HSE06 with spin-orbit coupling where it matters, at 300 K predicts that tetragonal ZnIn<sub>2</sub>SnP<sub>4</sub> (I-42m, #121) has a conduction-band DOS effective mass from HSE06 of 0.10 m_e. HSE06 predicts that cubic Tl<sub>2</sub>Ge<sub>2</sub>O<sub>7</sub> (Fd-3m, #227) has a conduction-band DOS effective mass from HSE06 of 0.17 m_e, an n-type Fermi surface complexity factor N<sub>v</sub>*K* from HSE06 of 1, a HSE06 electron effective mass along the lightest direction of 0.17 m_e, a HSE06 electron effective mass along the heaviest direction of 0.17 m_e, an assured electron Fermi-surface complexity factor N<sub>v</sub>*K* at the HSE06 level of 1 and an assured electron DOS mass m<sub>de</sub> calculated with the HSE06 hybrid functional of 0.17 m_e. HSE06 with spin-orbit coupling where it matters, at 300 K gives orthorhombic MgHg<sub>2</sub>ZnS<sub>4</sub> (Pmn2<sub>1</sub>, #31) (carriers: electrons) a conduction-band DOS effective mass from HSE06 of 0.18 m_e. HSE06 gives Bi2GeO5 (Cmc21) a conduction-band DOS effective mass from HSE06 of 0.68 m_e, an n-type Fermi surface complexity factor N<sub>v</sub>*K* from HSE06 of 1.2, a HSE06 electron effective mass along the lightest direction of 0.45 m_e, a HSE06 electron effective mass along the heaviest direction of 1.63 m_e, a smallest HSE06 direct gap between the first and second conduction bands near the band edge of 0.59 eV and an assured electron Fermi-surface complexity factor N<sub>v</sub>*K* at the HSE06 level of 1.2. HSE06 with spin-orbit coupling where it matters, at 300 K gives MgIn2GeN4 (I-42m) a conduction-band DOS effective mass from HSE06 of 0.17 m_e. HSE06 with spin-orbit coupling where it matters, at 300 K gives orthorhombic Mg<sub>2</sub>Zn<sub>2</sub>InNS<sub>4</sub> (Pca2<sub>1</sub>, #29) (carriers: electrons) a conduction-band DOS effective mass from HSE06 of 0.36 m_e. HSE06 with spin-orbit coupling where it matters, at 300 K gives cubic Ga<sub>7</sub>AlSb<sub>8</sub> (F-43m, #216) a conduction-band DOS effective mass from HSE06 of 0.06 m_e. HSE06 with spin-orbit coupling where it matters, at 300 K predicts that orthorhombic BiMgZnInO<sub>6</sub> (Pna2<sub>1</sub>, #33) has a conduction-band DOS effective mass from HSE06 of 0.27 m_e.